First-principles data

1. alpha-Al2O3 (space group R-3c), Se on O's site, net spin 1 μB at charge +1 and 0 μB at charge 0: HISS (remark: one charge is never the lowest (negative U); such values missed their lab check) emission width at 0 K (electron capture at charge +1) 0.75 eV, emission width at 0 K (hole capture at charge 0) 0.71 eV
2. monoclinic ZrO2 (space group P21/c), Mo replacing Zr (MoZr), total spin moment of 0 μB in the +2 charge state and 1 μB in the +1 charge state: DFT-r2SCAN (remark: the host also self-traps holes; such values missed their lab check) emission width at 0 K (hole capture at charge +1) 0.50 eV
3. 4H-SiC (space group P63mc), Hg on Si's site, on the hexagonal site of Si, net spin 3 μB at charge +1 and 2 μB at charge 0: DD-r²SCAN (remark: such values missed their lab check) emission width at 0 K (electron capture at charge +1) 0.32 eV, emission width at 0 K (hole capture at charge 0) 0.30 eV
4. GaN, Sc-vacancy pair (ScGa–VN), net magnetization 0 μB (q = +3), 1 μB (q = +2), metastable geometry for q = +3: DD-r²SCAN (remark: the pair isn't bound at some charges; such values missed their lab check) emission width at 0 K (electron capture at charge +3) 0.38 eV
5. Ge, Au substitutional (AuGe), total spin moment of 0 μB in the +1 charge state and 1 μB in the 0 charge state: DD-r²SCAN (remark: the spin is unsure; depends on the cell's size; such values missed their lab check) emission width at 0 K (hole capture at charge 0) 0.03 eV
6. HfZrO4 (space group Pc), vacancy of Zr, net spin 1 μB at charge -3 and 0 μB at charge -4, in a metastable form at charge -4: DFT-r2SCAN (remark: one charge is never the lowest (negative U); such values missed their lab check) emission width at 0 K (electron capture at charge -3) 0.60 eV
7. monoclinic HfO2 (space group P21/c), interstitial Mo, net spin 0 μB at charge 0 and 1 μB at charge -1, in a metastable form at charge 0: DD-r²SCAN (remark: a lower electronic state was found; the host also self-traps holes; such values missed their lab check) emission width at 0 K (hole capture at charge -1) 0.40 eV
8. CuAu-type GaInAs2, Pt replacing Ga (PtGa), total spin moment of 0 μB in the +1 charge state and 1 μB in the 0 charge state: DFT-HSE06 (remark: the spin is unsure; such values missed their lab check) emission width at 0 K (electron capture at charge +1) 0.09 eV